DFT results

Within PET-OMat-S (machine-learned potential), AuEu2Ge (space group Fm-3m, cubic) is found to have a mean atomic volume of 26.0 Å³ per atom.